Calculated properties

When Cr7Co [P4/mmm] (middle pair) is calculated with r²SCAN (remark: doubtful), the shortest Co–Co distance is 4.142 Å.